DFT results

At the DFT (r2SCAN) level, Sr$_2$InIrO$_6$ double perovskite (011) (a half-occupied layer of In termination above O) shows an Ir magnetic moment (topmost sites, within atomic spheres) of 0.99 Bohr magnetons. According to DD-RSH-CAM, a Se monovacancy in rhombohedral ordered Cd$_{0.8}$Zn$_{0.2}$Se (space group R3m) (site 3a at 0 0 0.45) (remark: further charges may be stable) has a trap level E$_t$ − E$_v$ (2+/0) of 1.70 eV and a trap depth E$_c$ − E$_t$ (2+/0) of 0.38 eV. According to r2SCAN with HSE06 band edges, a Be monovacancy in orthorhombic ZnBe$_2$S$_3$ (space group Fdd2) (site 8a at 0 0 0.5, in the growth that favours it most) (remark: further charges may be stable) has an E$_f$(q = +2, E$_F$ = E$_{VBM}$) of 1.49 eV, an E$_f$(q = 0, E$_F$ = E$_{VBM}$) of 2.65 eV, an E$_f$(q = -1, E$_F$ = E$_{VBM}$) of 3.37 eV and an E$_f$(q = -2, E$_F$ = E$_{VBM}$) of 4.90 eV. According to hybrid DFT (HSE06), orthorhombic Mg$_2$ZnSeS$_2$ (010) (space group Cmc2$_1$) (Mg$_2$ZnSeS$_2$ termination above Mg$_2$ZnSeS$_2$, from the bulk band edges) has an E$_{vac}$ − E$_{CBM}$ of 3.1 eV. At the DFT (r2SCAN) level, a disordered solid solution of Ba$_3$Nb$_{1.5}$As$_{0.5}$O$_8$ (space group R$\bar{3}$m) shows a formation energy per atom of -3.0 eV/atom. At the r2SCAN+rVV10 with HSE06 band edges level, a native Te interstitial in orthorhombic ordered Mg$_{0.5}$Cd$_{0.5}$Te (space group Pmc2$_1$) (remark: further charges may be stable) shows a trap level E$_t$ − E$_v$ (2+/1+) of 0.17 eV, a trap depth E$_c$ − E$_t$ (2+/1+) of 2.25 eV, a trap level E$_t$ − E$_v$ (1+/0) of 0.48 eV, a donor ionization energy (1+/0) of 1.93 eV, a trap level E$_t$ − E$_v$ (0/2−) of 2.27 eV and a trap depth E$_c$ − E$_t$ (0/2−) of 0.14 eV. At the DFT (r2SCAN) level, orthorhombic InOF (001) (space group Fddd) (a half-occupied layer of F termination above O) shows a surface energy σ of 1.4 J/m². According to PBE0, an O monovacancy complexed with a La-on-Zr substitution in monoclinic ordered Hf$_{0.5}$Zr$_{0.5}$O$_2$ (space group Pc) (an ordered alloy) has a metastable trap level E$_t$ − E$_v$ (1−/2−) of 5.64 eV and a metastable trap level E$_t$ − E$_v$ (2−/3−) of 5.57 eV.